solid Re(C5H4I)(CO)3 (C5H4I has SMILES Ic1cc[cH-]c1), crystal type: molecular, space group: P212121, formula units per primitive cell: 4 by rev-vdW-DF2 → mean Re-C bond length 2.170 Å, min. intermol. I-O dist. 3.19 Å, min. intermol. O-H dist. 2.39 Å, min. intermol. C-H dist. 2.83 Å, min. intermol. Re-C dist. 4.17 Å